Calculated properties

HISS gives V_O+NH near the interface of amorphous SiO₂ on amorphous InGaZnO₄ (1.2 angstroms inside the InGaZnO₄ (amorphous) from interface 2) (remark: one site in one model; the passivant doesn't stay bonded at the defect; the same calculation in HSE06 missed its lab check) an ε(+2/0) − E_VBM, a-InGaZnO₄ of 1.57 eV.